Calculated properties

* Ti₃NTe (#63): HSE06 DOS near E_F (about ±0.4 eV) 0.532 states/eV per atom
* Ba2Pt6AlP (R-3m), neutral Al-on-Pt antisite, 30-atom cell: GGA-PBEsol DOS near E_F (about ±0.4 eV) 0.395 states/eV per atom
* MgZr6Al (P4/mmm), In substituting for Mg, 1 in 4: GGA-PBEsol DOS near E_F (about ±0.4 eV) 0.895 states/eV per atom
* Ag5Cu3 (R-3m): LDA DOS near E_F (about ±0.4 eV) 0.303 states/eV per atom
* Hf₆ZrN₇ (#12): r2SCAN+rVV10 DOS near E_F (about ±0.4 eV) 0.302 states/eV per atom
* BaZn₃Al₄ (#123): HSE06 (remark: doubtful) DOS near E_F (about ±0.4 eV) 0.284 states/eV per atom
* Sc2Rh4Pt2B (I4/mmm), C substituting for B, 1 in 4: HSE06 DOS near E_F (about ±0.4 eV) 0.509 states/eV per atom
* Si₇C (#6), arsenic dopant on a silicon site (site 2 of 7), 1 in 28: r²SCAN DOS near E_F (about ±0.4 eV) 0.134 states/eV per atom
* HfZr₅N₆ (#187): HSE12 DOS near E_F (about ±0.4 eV) 0.171 states/eV per atom
* Ni₆SnSe₂ (#8), indium dopant on a tin site, 1 in 4: SOGGA DOS near E_F (about ±0.4 eV) 0.736 states/eV per atom
* RuRh₄Al₅ (#123), silver dopant on a ruthenium site, 1 in 4: r2SCAN+D3(BJ)-ATM DOS near E_F (about ±0.4 eV) 0.236 states/eV per atom
* C15 NbCo₂ (#227), ruthenium dopant on a cobalt site, 1 in 16: r2SCAN+rVV10 DOS near E_F (about ±0.4 eV) 1.407 states/eV per atom
* double perovskite Sr₂CoMoO₆ (#87), lanthanum dopant on a strontium site, 1 in 6: r²SCAN (remark: not the ground state) DOS near E_F (about ±0.4 eV) 0.201 states/eV per atom, degree of spin polarisation around E_F -72.37 %, net spin magnetization integrated over the cell 8 μ_B, maximum site-projected spin moment 2.581 μ_B
* La₂Sc₂Ge₂N (#139), neutral scandium monovacancy, 35-atom cell: GGA-PBEsol DOS near E_F (about ±0.4 eV) 0.496 states/eV per atom
* IrPt6Pd (P4/mmm): GGA-PBEsol DOS near E_F (about ±0.4 eV) 1.454 states/eV per atom
* Sr2Au4InSi3 (P-4m2), Pt substituting for Au (site 1 of 3), 25% Pt: r²SCAN DOS near E_F (about ±0.4 eV) 0.395 states/eV per atom
* Sr₂Au₄ZnSi₃ (#21), aluminum dopant on a silicon site (5-fold site), 1 in 9: GGA-PBEsol DOS near E_F (about ±0.4 eV) 0.390 states/eV per atom
* Hf₃Ti₄TaN₈ (#166), neutral titanium monovacancy (site 2 of 2), 32-atom cell: HSE06 DOS near E_F (about ±0.4 eV) 0.267 states/eV per atom
* Hf₃Ti₄N₇ (#107), carbon dopant on a nitrogen site (site 1 of 7), 14.3% C: HSE06 DOS near E_F (about ±0.4 eV) 0.266 states/eV per atom
* CaRh2GaGe (I4mm): r²SCAN DOS near E_F (about ±0.4 eV) 0.387 states/eV per atom
* 1T-titanium diselenide: r²SCAN DOS near E_F (about ±0.4 eV) 0.290 states/eV per atom
* SrFe₂In₃ (#63), copper dopant on an iron site, 1 in 8: GGA-PBEsol (remark: not the ground state) DOS near E_F (about ±0.4 eV) 0.830 states/eV per atom, degree of spin polarisation around E_F -44.19 %, net spin magnetization integrated over the cell 14.28 μ_B, maximum site-projected spin moment 2.319 μ_B
* WRu₂Ga (#123), tin dopant on a gallium site, 1 in 8: HSE06 DOS near E_F (about ±0.4 eV) 0.457 states/eV per atom
* Pd₆InSb (#123), neutral antimony monovacancy, 32-atom cell: HISS DOS near E_F (about ±0.4 eV) 0.381 states/eV per atom